Simulation summary

Formula & Space group & Case & Method & Calculated band gap [eV] & experimental value \\
\hline
anatase-type tin dioxide & I4$_{1}$/amd, #141 & (110) face, 5.7-Å-thick slab & HSE06@PBE & 3.60 & bulk SnO2 (rutile, P42/mnm): band gap 3.7 eV (0 K) \\
CsHF$_{2}$ (cesium bifluoride) & I4/mcm, #140 & - & HSE06@PBE & 8.83 & - \\